Calculated properties

- amorphous SiO2 with 4.1 OH per nm², reaction O-H* + HfCpCl3 → O-HfCl3* + CpH (HfCpCl3 = trichloro(cyclopentadienyl)hafnium) at a full inhibitor layer of (dimethylamino)trimethylsilane (bound by SiMe3(NMe2) + H* → SiC3H9* + C2H7N; 2.8 per nm²), less one molecule per cell,, 1.45 nm² cell, gas at 10 Pa: transition-state theory on rev-vdW-DF2//r2SCAN+rVV10 (remark: not checked against measurements; one patch of a glass that a learned potential made; the slab has a lower form; with estimated vibrations) log10 of the rate constant of the reaction from the adsorbed state in s⁻¹ (250 °C) -2.0
- amorphous Si3N4 with 4.3 NH2 and 4.3 NH per nm², reaction Ru(chd)(CO)3 → Ru(chd)(CO)2* + CO (Ru(chd)(CO)3 = tricarbonyl(1,3-cyclohexadiene)ruthenium) at a full inhibitor layer of acetylacetone (enol) (bound by Hacac + NH2* → C5H7O2* + NH3; 3.4 per nm²), less one molecule per cell,, 1.16 nm² cell, gas at 10 Pa: transition-state theory on rev-vdW-DF2//r2SCAN+rVV10 (remark: not checked against measurements; a lower path may exist; from a constrained structure, not a true saddle; its edge-sharing tetrahedra may be unusually reactive; one patch of a glass that a learned potential made; the slab has a lower form; with estimated vibrations) log10 of the rate constant of the reaction from the adsorbed state in s⁻¹ (250 °C) -10.1
- clean tungsten (110) surface, reaction [C5H7O2]* + Zr(NMe2)4 → NMe2* + [C5H7O2]Zr(NMe2)3* (Zr(NMe2)4 = tetrakis(dimethylamido)zirconium) at a full inhibitor layer of acetylacetone (enol) (bound by Hacac → C5H7O2* + ½ H2; 2.7 per nm²), 10 Pa gas pressure, 1.48 nm² cell: transition-state theory on rev-vdW-DF2//r2SCAN+rVV10 (remark: not checked against measurements; a higher saddle may lie on the way; with estimated vibrations) log10 of the rate constant of the reaction from the adsorbed state in s⁻¹ (250 °C) -20.4
- amorphous HfO2 with 6.7 OH per nm², reaction O-H* + HfCp2Me2 → O-Hf(C5H5)Me2* + CpH (HfCp2Me2 = bis(cyclopentadienyl)dimethylhafnium) at a full inhibitor layer of (dimethylamino)trimethylsilane (bound by SiMe3(NMe2) + H* → SiC3H9* + C2H7N; 2.5 per nm²), 1.19 nm² cell, gas at 10 Pa: transition-state theory on ωB97M-V//r2SCAN+rVV10 (remark: not checked against measurements; from a constrained structure, not a true saddle; one patch of a glass that a learned potential made; with estimated vibrations) log10 of the rate constant of the reaction from the adsorbed state in s⁻¹ (250 °C) -12.6